Crystal	System	Functional	Remark	Projectile depth after 97.8 fs [Å]	Projectile depth after 176.2 fs [Å]	Projectile depth after 251.2 fs [Å]	Projectile depth after 281.2 fs [Å]	Projectile depth after 341.2 fs [Å]
initially bare Si(100), with buckled dimers (p(2×2)), after adding 13.5 F per nm²	one impact of a neutral 25 eV Ar atom, incident along the normal, aimed at a point 0.1 Å from the highest atom, which is F, on a line that passes 0.10 Å from F 1.0 Å above the top and 1.01 Å from Si 0.2 Å below the top, slab at 0 K, depths below the host's highest atom, negative above it	r2SCAN molecular dynamics	the slab is thin for this impact; one trajectory, not a mean	-0.49	-0.56	-1.74	-2.33	-3.54